Calculated properties

Q: What does HSE12 give for Ni2MgSrSi2 (No. 164)?
A: The DOS within ~0.2 eV of E_F is 0.257 states/eV per atom.